DFT results

When the (110) surface of BaPtSe2 (Cmcm) is calculated with the study of adsorption in HSE06 (starting from r2SCAN+rVV10's structures), the E_ads(O) from HSE06 is 1.38 eV, the E_ads(S) from HSE06 is 0.33 eV and the difference in adsorption energies (O minus S) at the HSE06 level is 1.05 eV.
We ran the study of adsorption in HSE06 (starting from r2SCAN's structures) on the (102) surface of AgCuSe (Cmcm) and found that its E_ads(O) from HSE06 is 2.64 eV, its E_ads(S) from HSE06 is 0.56 eV and its difference in adsorption energies (O minus S) at the HSE06 level is 2.09 eV.
When the (010) AlSi₂C₂N surface (Pmn2₁) is calculated with the study of adsorption in HSE06 (starting from r2SCAN's structures), the E_ads(O) from HSE06 is 1.93 eV, the E_ads(S) from HSE06 is -0.25 eV and the difference in adsorption energies (O minus S) at the HSE06 level is 2.18 eV.
When the (001) Y₂PbSnGe₂ surface (Pmmn) is calculated with the study of adsorption in HSE06 (starting from r2SCAN's structures), the E_ads(O) from HSE06 is 0.67 eV.
We ran the study of adsorption in HSE06 (starting from r2SCAN+rVV10's structures) on the (010) Ga₂AlAs₃ surface (Pmn2₁) and found that its E_ads(O) from HSE06 is 1.28 eV, its E_ads(S) from HSE06 is 0.07 eV and its difference in adsorption energies (O minus S) at the HSE06 level is 1.21 eV.
We ran the study of adsorption in HSE06 (starting from r2SCAN's structures) on the (010) Sr₂C₃ surface (C2/m) and found that its E_ads(O) from HSE06 is -0.21 eV, its E_ads(S) from HSE06 is -1.50 eV and its difference in adsorption energies (O minus S) at the HSE06 level is 1.29 eV.
When the (112) Sc₂HfC₃ surface (Immm) is calculated with the study of adsorption in HSE06 (starting from r2SCAN's structures), the E_ads(O) from HSE06 is -2.76 eV.
We ran the study of adsorption in HSE06 (starting from r2SCAN's structures) on the (110) chalcopyrite MgSiAs₂ surface and found that its E_ads(O) from HSE06 is 0.11 eV, its E_ads(S) from HSE06 is -0.24 eV and its difference in adsorption energies (O minus S) at the HSE06 level is 0.35 eV.
We ran the study of adsorption in HSE06 (starting from r2SCAN's structures) on the (100) RuSeS surface (P2₁3) and found that its E_ads(O) from HSE06 is 1.57 eV, its E_ads(S) from HSE06 is 0.78 eV and its difference in adsorption energies (O minus S) at the HSE06 level is 0.79 eV.
When the (0001) CsTa₁₂Ge₃C₆Se₆ surface (P6̄2m) is calculated with the study of adsorption in HSE06 (starting from r2SCAN's structures), the E_ads(O) from HSE06 is 2.67 eV.
We ran the study of adsorption in HSE06 (starting from r2SCAN's structures) on the (010) surface of KAgSc2V4O14 (Pc) (slab: large) and found that its E_ads(O) from HSE06 is 3.38 eV.
We ran the study of adsorption in HSE06 (starting from r2SCAN+rVV10's structures) on the (100) Sr₃AlN₃ surface (P2₁/c) and found that its E_ads(O) from HSE06 is 0.32 eV, its E_ads(S) from HSE06 is -2.31 eV and its difference in adsorption energies (O minus S) at the HSE06 level is 2.63 eV.